{"compound": "SrH2S2", "space_group": "P-3m1, #164", "system": "neutral vacancy on the H sublattice, 45-atom cell, from the pure elements", "method": "vdW-DF-C09", "remark": "doubtful: it includes the strain energy of another functional's geometry", "defect formation energy [eV]": 1.67}